First-principles data

Al3CuRu (space group #107), (110)-oriented surface, 6.6 Å thick layer by r2SCAN+rVV10 => computed band gap 0.0 eV